Computed values

r²SCAN predicts that an O atom (bonded to 1 In and 3 Zn; 3.15 Å from the defect) at interstitial H (charge -1; as a hydroxyl; nearest metals In at 2.5 Å, Ga at 2.5 Å, Ga at 2.6 Å, Zn at 2.6 Å and In at 3.1 Å) in reduced-density amorphous InGaZnO4 (ρ = 5.53 g cm⁻³) (remark: not checked against measurements; a learned potential made the glass; metals trap two of the electrons, and in HSE06 such forms are almost never as stable as charge +1; includes a lasting rearrangement of the glass; without the cell's charged background, about 0.2 eV higher per unit of positive charge; with the core hole its sign may differ) has an initial-state O 1s core-level binding energy shift relative to the O average in the defect-free film of 0.06 eV and an initial-state O 1s core-level binding energy shift relative to the same atom in the defect-free structure of -0.36 eV. r²SCAN predicts that an O atom (bonded to 1 In and 3 Zn; 3.00 Å from the defect) at an O vacancy holding two H (charge +2; as one H on metal and a hydroxyl; the missing O was bonded to 1 In, 1 Ga and 2 Zn; nearest metals Ga at 1.8 Å, Zn at 2.1 Å, In at 2.5 Å, Zn at 2.9 Å and Zn at 3.5 Å) in amorphous phase of In-Ga-Zn-O with 4:2:3 cation stoichiometry (remark: not checked against measurements; a learned potential made the glass; without the cell's charged background, about 0.2 eV higher per unit of positive charge; with the core hole its sign may differ) has an initial-state O 1s core-level binding energy shift relative to the O average in the defect-free film of -0.08 eV and an initial-state O 1s core-level binding energy shift relative to the same atom in the defect-free structure of 0.33 eV. r²SCAN predicts that an O atom (bonded to 2 In and 1 Ga; 3.51 Å from the defect) at an O vacancy (charge +2; the missing O was bonded to 1 In and 2 Ga; nearest metals Ga at 2.0 Å, Ga at 2.1 Å, In at 2.2 Å, Ga at 3.2 Å and In at 3.2 Å) in indium gallium oxide (amorphous, 3 In per 1 Ga) (remark: not checked against measurements; a learned potential made the glass; without the cell's charged background, about 0.2 eV higher per unit of positive charge; with the core hole its sign may differ) has an initial-state O 1s core-level binding energy shift relative to the O average in the defect-free film of -0.24 eV and an initial-state O 1s core-level binding energy shift relative to the same atom in the defect-free structure of -0.15 eV. r²SCAN gives an O atom (bonded to 2 Ga and 1 Zn; 3.45 Å from the defect) at interstitial H (charge -1; as H on metal; nearest metals Ga at 1.6 Å, Ga at 2.4 Å, In at 2.4 Å, Zn at 2.5 Å and Zn at 3.2 Å) in amorphous phase of In-Ga-Zn-O with 1:1:2 cation stoichiometry (remark: not checked against measurements; a learned potential made the glass; usually not the lowest form at this charge; without the cell's charged background, about 0.2 eV higher per unit of positive charge; with the core hole its sign may differ) an initial-state O 1s core-level binding energy shift relative to the O average in the defect-free film of -0.10 eV and an initial-state O 1s core-level binding energy shift relative to the same atom in the defect-free structure of -0.03 eV. r²SCAN gives an O atom (bonded to 2 In and 1 Ga; 3.76 Å from the defect) at interstitial H (charge +1; as a hydroxyl; nearest metals Zn at 2.4 Å, Zn at 2.4 Å, In at 2.6 Å, Zn at 2.8 Å and Zn at 2.9 Å) in amorphous phase of In-Ga-Zn-O with 3:1:1 cation stoichiometry (remark: not checked against measurements; a learned potential made the glass; without the cell's charged background, about 0.2 eV higher per unit of positive charge; with the core hole its sign may differ) an initial-state O 1s core-level binding energy shift relative to the O average in the defect-free film of -0.12 eV and an initial-state O 1s core-level binding energy shift relative to the same atom in the defect-free structure of 0.03 eV. r²SCAN gives an O atom (bonded to 2 In and 1 Zn; 3.77 Å from the defect) at interstitial H (charge +1; as a hydroxyl; nearest metals Zn at 2.3 Å, In at 2.6 Å, In at 2.7 Å, In at 2.9 Å and In at 2.9 Å) in amorphous phase of In-Ga-Zn-O with 2:1:1 cation stoichiometry (remark: not checked against measurements; a learned potential made the glass; without the cell's charged background, about 0.2 eV higher per unit of positive charge; with the core hole its sign may differ) an initial-state O 1s core-level binding energy shift relative to the O average in the defect-free film of 0.18 eV and an initial-state O 1s core-level binding energy shift relative to the same atom in the defect-free structure of -0.13 eV. r²SCAN gives an O atom (bonded to 1 In, 1 Ga and 1 Zn; 3.94 Å from the defect) at interstitial H (charge -1; as a hydroxyl; nearest metals Zn at 2.2 Å, Ga at 2.5 Å, Ga at 2.7 Å, In at 2.8 Å and Ga at 3.0 Å) in amorphous In-Ga-Zn oxide (In:Ga:Zn = 1:3:2) (remark: not checked against measurements; a learned potential made the glass; it may ionize in a larger cell; metals trap two of the electrons, and in HSE06 such forms are almost never as stable as charge +1; includes a lasting rearrangement of the glass; without the cell's charged background, about 0.2 eV higher per unit of positive charge; with the core hole its sign may differ) an initial-state O 1s core-level binding energy shift relative to the O average in the defect-free film of -0.65 eV and an initial-state O 1s core-level binding energy shift relative to the same atom in the defect-free structure of 0.19 eV. r²SCAN gives an O atom (bonded to 2 In and 1 Zn; 3.77 Å from the defect) at an O vacancy (charge +2; the missing O was bonded to 1 In, 1 Ga and 2 Zn; nearest metals Zn at 2.0 Å, Zn at 2.3 Å, In at 2.6 Å, Ga at 2.6 Å and In at 3.3 Å) in amorphous In-Ga-Zn oxide (In:Ga:Zn = 3:1:2) (remark: not checked against measurements; a learned potential made the glass; without the cell's charged background, about 0.2 eV higher per unit of positive charge; with the core hole its sign may differ) an initial-state O 1s core-level binding energy shift relative to the O average in the defect-free film of -0.12 eV and an initial-state O 1s core-level binding energy shift relative to the same atom in the defect-free structure of -0.22 eV. r²SCAN predicts that an O atom (bonded to 2 Ga and 1 Zn; 3.01 Å from the defect) at an O vacancy holding two H (charge +2; as one H on metal and a hydroxyl; the missing O was bonded to 1 Ga and 3 Zn; nearest metals Ga at 1.8 Å, Zn at 2.1 Å, Zn at 2.3 Å, Zn at 2.8 Å and Zn at 3.3 Å) in amorphous phase of In-Ga-Zn-O with 1:3:6 cation stoichiometry (remark: not checked against measurements; a learned potential made the glass; the structure isn't a minimum in HSE06; without the cell's charged background, about 0.2 eV higher per unit of positive charge; with the core hole its sign may differ) has an initial-state O 1s core-level binding energy shift relative to the O average in the defect-free film of 0.39 eV and an initial-state O 1s core-level binding energy shift relative to the same atom in the defect-free structure of 0.10 eV. r²SCAN gives an O atom (bonded to 2 In and 1 Ga; 3.44 Å from the defect) at interstitial H (charge -1; as H on metal; nearest metals In at 1.8 Å, In at 2.6 Å, In at 3.2 Å, In at 3.4 Å and Ga at 3.4 Å) in amorphous In-Ga-Zn oxide (In:Ga:Zn = 1:2:1) (remark: not checked against measurements; a learned potential made the glass; usually not the lowest form at this charge; without the cell's charged background, about 0.2 eV higher per unit of positive charge; with the core hole its sign may differ) an initial-state O 1s core-level binding energy shift relative to the O average in the defect-free film of -0.02 eV and an initial-state O 1s core-level binding energy shift relative to the same atom in the defect-free structure of -0.19 eV. r²SCAN gives an O atom (bonded to 1 In and 3 Zn; 3.13 Å from the defect) at an O vacancy holding one H (charge +1; as H on metal; the missing O was bonded to 1 In, 1 Ga and 2 Zn; nearest metals Ga at 1.9 Å, Zn at 2.0 Å, In at 2.5 Å, Zn at 2.6 Å and Zn at 3.3 Å) in amorphous phase of In-Ga-Zn-O with 1:1:4 cation stoichiometry (remark: not checked against measurements; a learned potential made the glass; without the cell's charged background, about 0.2 eV higher per unit of positive charge; with the core hole its sign may differ) an initial-state O 1s core-level binding energy shift relative to the O average in the defect-free film of 0.06 eV and an initial-state O 1s core-level binding energy shift relative to the same atom in the defect-free structure of 0.20 eV. r²SCAN predicts that an O atom (bonded to 1 In and 3 Zn; 3.90 Å from the defect) at interstitial H (charge -1; as H on metal; nearest metals Zn at 1.7 Å, In at 1.9 Å, Zn at 2.6 Å, Zn at 2.8 Å and Zn at 3.2 Å) in indium zinc oxide (amorphous, 1 In per 3 Zn) (remark: not checked against measurements; a learned potential made the glass; usually not the lowest form at this charge; without the cell's charged background, about 0.2 eV higher per unit of positive charge; with the core hole its sign may differ) has an initial-state O 1s core-level binding energy shift relative to the O average in the defect-free film of 0.26 eV and an initial-state O 1s core-level binding energy shift relative to the same atom in the defect-free structure of 0.05 eV. r²SCAN predicts that an O atom (bonded to 2 In and 2 Zn; 3.15 Å from the defect) at interstitial H (charge -1; as a hydroxyl; nearest metals Zn at 2.5 Å, In at 2.6 Å, In at 2.6 Å, Zn at 2.9 Å and Ga at 3.0 Å) in amorphous phase of In-Ga-Zn-O with 2:2:1 cation stoichiometry (remark: not checked against measurements; a learned potential made the glass; metals trap two of the electrons, and in HSE06 such forms are almost never as stable as charge +1; includes a lasting rearrangement of the glass; without the cell's charged background, about 0.2 eV higher per unit of positive charge; with the core hole its sign may differ) has an initial-state O 1s core-level binding energy shift relative to the O average in the defect-free film of -0.11 eV and an initial-state O 1s core-level binding energy shift relative to the same atom in the defect-free structure of 0.07 eV. r²SCAN predicts that an O atom (bonded to 2 Ga and 1 Zn; 2.48 Å from the defect) at interstitial H (charge -1; as a hydroxyl; nearest metals Ga at 2.3 Å, Ga at 2.4 Å, Ga at 2.4 Å, Ga at 2.9 Å and Ga at 3.0 Å) in gallium zinc oxide (amorphous, 5 Ga per 1 Zn) (remark: not checked against measurements; a learned potential made the glass; metals trap two of the electrons, and in HSE06 such forms are almost never as stable as charge +1; without the cell's charged background, about 0.2 eV higher per unit of positive charge; with the core hole its sign may differ) has an initial-state O 1s core-level binding energy shift relative to the O average in the defect-free film of -0.49 eV and an initial-state O 1s core-level binding energy shift relative to the same atom in the defect-free structure of -0.42 eV.